At the BEEF-vdW level, the (11-20) surface of Nb4GeC2Sb in P-6m2 (8.2 Å film) (remark: doubtful: it includes the strain energy of another functional's geometry) shows a surface energy of 2.1 J/m².